Computed values

harmonic transition-state theory on RPBE//rev-vdW-DF2 gives splitting of chemisorbed AlH3F into adsorbed AlH2F and a hydrogen adatom on Al-terminated RuAl(100) a lg(k_fwd/s⁻¹) at 200 °C of 4.5, a lg(k_fwd/s⁻¹) at 300 °C of 6.1, a lg(k_fwd/s⁻¹) at 400 °C of 7.3 and a common logarithm of the rate constant of the back reaction in s⁻¹ per site, at 300 °C and unit coverages of 9.8.
LAK ΔSCF on r2SCAN geometries predicts that a Zn atom (neighbours O at 1.92, 2.03 and 2.24 Å; H at 1.67 Å; nearest metal Zn at 2.88 Å; 1.67 Å from the defect) at an O vacancy holding one H (charge -1; as H on metal; the missing O was bonded to 2 In and 2 Zn; nearest metals In at 1.5 Å, In at 2.1 Å, Zn at 2.5 Å, Zn at 2.6 Å and Ga at 3.9 Å) in low-density amorphous InGaZnO4 (5.24 g/cm³) (remark: not checked against measurements; a learned potential made the glass; metals trap two of the electrons, and in HSE06 such forms are almost never as stable as charge +1; without the cell's charged background, about 0.2 eV higher per unit of positive charge) has an EB(Zn 2p) − ⟨EB(Zn 2p, defect-free film)⟩ of 0.52 eV.
DFT (r2SCAN) gives vacancy-mediated platinum diffusion on the nickel sublattice in MnP-type nickel monosilicide (No. 62) (path: the lowest for long-range travel along one line) (remark: a rival form or path lies close; not checked against measurements) a migration volume (positive if pressure raises the barrier) of 3.1 Å³, a dE_m/dε for in-plane biaxial strain, (001) plane (ε > 0 in tension) of -9 meV/% and a strain derivative of the migration barrier for uniaxial stress along [100] (tensile strain positive) of 18 meV/%.
PBE0-D3(BJ)//ωB97X-D3(BJ) predicts that gaseous W(CO)(NO) (name: carbonyl(nitrosyl)tungsten) (remark: the quartet is spin-contaminated, so the true gap may differ much) has a relative electronic energy of the quartet state (doublet = 0) of 0.27 eV.
r2SCAN + T-matrix and Boltzmann transport predicts that silicon incorporated on the nitrogen sublattice in wurtzite aluminum nitride (No. 186) (direction-averaged, q = -1, n_def = 1e20 cm⁻³, carrier-phonon scattering not included) (remark: this method missed its lab check on dopants that give free carriers; the defect's scattering is probably a little low; the change in the bonds probably reaches beyond the atoms calculated) has a reduction in lattice thermal conductivity at 300 K of 58 % and an added lattice thermal resistivity Δ(1/κL) at 300 K of 4.0 m K/kW.
r2SCAN on HSE06 geometries gives carbon incorporated on the silicon sublattice in β-silicon nitride (charge +1, spin 1/2, about Cs symmetry, nucleus: Si with 4 N at 1.73 to 1.75 Å, 3.35 Å from the atom with the most spin, mean of 2 alike) (remark: the isotropic part lacks core polarization) an isotropic hyperfine constant a(²⁹Si) of 3.29 MHz and a b(²⁹Si) (A∥ = a + 2b) of -0.62 MHz.
DD-RSH-CAM gives carbon incorporated on the oxygen sublattice in wurtzite beryllia a zero-phonon line energy E_ZPL for capture of an electron by the defect with charge 0 of 6.01 eV, a dFC (electron capture, initial charge state 0) of 1.62 eV, an average phonon energy for electron capture in charge state 0 of 105 meV, a lower bound to the Huang-Rhys S factor for electron capture at a centre in charge state 0 of 15.4, a configuration-coordinate crossing-point barrier for electron capture by the 0 charge state of 2.96 eV and a PL band maximum ħω_max for radiative capture of a CBM electron in charge state 0 of 4.38 eV.
DFT (LDA) gives polar orthorhombic (space group No. 29) HfO2 with Sn on 6.25% of cation sites and uncompensated V_O on 1.56% of the O sublattice (stress-free, single Hf30Sn2O63 special quasirandom structure, collective polarization reversal through the Pbcm intermediate with oxygen crossing the cation planes) (remark: not checked against measurements) an energy barrier to polarisation reversal, ΔEb of 152.5 meV per formula unit, an end-point energy difference of the switching path (final minus initial) at fixed dopant arrangement of 0.0 meV per formula unit and a Ps along c (ΔP/2) of 67.3 μC/cm2.